Compound	Symmetry	Case	Theory	Remark	Substitution energy [eV]
monoclinic HfZr₂TiSi₄	Pm	substitutional sodium impurity at the zirconium site (site 1 of 2), site fraction 1/8	PET-MAD-S 1.6 (machine-learned potential)	-	3.2
CuPt-ordered InGaSb₂	-	substitutional cadmium impurity at the indium site, site fraction 1/7	RPBE	-	0.6
hexagonal TaMoSe₄	P6̄m2	substitutional arsenic impurity at the selenium site (next to 3 Mo), site fraction 1/16	MACE-MPA-0 (machine-learned potential)	doubtful: it includes the strain energy of another functional's geometry	1.4
MgH2O2	-	Cd substituting for Mg in a sheet, 1 in 7	PET-OMat-S+D3(BJ) (machine-learned potential)	-	3.8
NbS2	P63/mmc	Ta substituting for Nb, 1 in 8	DFT-PBE	doubtful: it includes the strain energy of another functional's geometry	-0.1
hexagonal LuAl₃	P6₃/mmc	substitutional zinc impurity at the aluminum site, site fraction 1/18	rev-vdW-DF2	doubtful: it includes the strain energy of another functional's geometry	0.2
IrCuAl2	P63mc	Co substituting for Ir, 1 in 8	SevenNet-l3i5 (machine-learned potential)	-	0.8
Mg2CdZnO4	Cm	In substituting for Mg (site 2 of 2), 1 in 8	SevenNet-0 (machine-learned potential)	-	2.8
tetragonal Hf₂Ti₆CN₇	I4/mmm	substitutional lead impurity at the titanium site (next to 1 C and 5 N), site fraction 1/12	DFT-PBE	doubtful: it includes the strain energy of another functional's geometry	8.6
monoclinic Pt₂GeSi	Pm	substitutional indium impurity at the germanium site (site 4 of 4), site fraction 1/8	DFT-PBEsol	-	0.0
GaVC2	P1	Sn substituting for Ga (site 5 of 5), 1 in 10	DFT-r2SCAN	doubtful: it includes the strain energy of another functional's geometry	0.5
monoclinic SiGe	Cm	substitutional gallium impurity at the silicon site (site 2 of 6), site fraction 1/18	DFT (LDA)	-	0.4
CdHg2Te3	C2	Mg substituting for Hg, 1 in 8	DFT-r2SCAN	-	-1.4
Zn3Al2S6	R3	N substituting for S (site 3 of 4), 1 in 18	MACE-MPA-0 (machine-learned potential)	-	2.8
monoclinic Sc₄InN₅	C2/m	substitutional oxygen impurity at the nitrogen site (next to 2 In and 4 Sc), site fraction 1/15	optB88-vdW	doubtful: it includes the strain energy of another functional's geometry	-2.6
SrPd2As2	I4/mmm	Y substituting for Sr, 1 in 5	DFT-PBEsol	-	-0.1
ScBiSb₂Se₃Te₃	-	substitutional lead impurity at the antimony site (next to 2 Se and 4 Te) in a sheet, site fraction 1/4	SevenNet-0 (machine-learned potential)	-	-0.4
tetragonal HfZr₃Si₄S₄	I4mm	substitutional selenium impurity at the sulfur site (next to 5 Zr), site fraction 1/8	DFT-PBEsol	-	0.6
rhombohedral TiZrCN	R3m	substitutional boron impurity at the carbon site (next to 3 Ti and 3 Zr), site fraction 1/8	rev-vdW-DF2	doubtful: it includes the strain energy of another functional's geometry	1.0
CuAlCr4S8	I-4m2	Co substituting for Cr, 1 in 8	DFT-PBE	-	1.1
wurtzite silicon carbide	-	substitutional phosphorus impurity at the silicon site, site fraction 1/18	WC	doubtful: it includes the strain energy of another functional's geometry	2.2
GaAlPAs	R3m	Sn substituting for Al, 1 in 7	DFT-r2SCAN	-	2.4
hexagonal ScTlS₂	P6₃/mmc	substitutional mercury impurity at the thallium site, site fraction 1/8	rev-vdW-DF2	doubtful: it includes the strain energy of another functional's geometry	1.2
β-brass (CuZn)	Pm-3m	Li substituting for Zn, 1 in 16	DFT-r2SCAN	-	0.0
cubic TaCo₂	Fd3̄m	substitutional iron impurity at the cobalt site, site fraction 1/16	MACE-MPA-0 (machine-learned potential)	-	0.0
cubic LiPdGa₂	Fm3̄m	substitutional copper impurity at the palladium site, site fraction 1/8	DFT-PBE	doubtful: it includes the strain energy of another functional's geometry	1.2
Mo3TlTe3	P63/m	In substituting for Tl, 1 in 4	TPSS	doubtful: it includes the strain energy of another functional's geometry	0.3
tetragonal LaAl₆	P4/nbm	substitutional zirconium impurity at the lanthanum site, site fraction 1/4	DFT-r2SCAN	-	1.1
tetragonal CoNiSi₄	P4/mmm	substitutional gold impurity at the nickel site, site fraction 1/4	DFT-r2SCAN	-	2.5
sphalerite-type cadmium telluride	-	substitutional antimony impurity at the tellurium site, site fraction 1/16	DFT-PBEsol	doubtful: it includes the strain energy of another functional's geometry	1.5
HfReS2Se2	P-6m2	P substituting for Se, under +2.4% of biaxial strain in the (0001) plane (on the ordered crystal's own axes), 1 in 8	rev-vdW-DF2	-	1.7
trigonal In₃Al₃SbP₂As₃	P31m	substitutional tin impurity at the aluminum site, site fraction 1/9	r²SCAN+SOC	doubtful: it includes the strain energy of another functional's geometry	1.7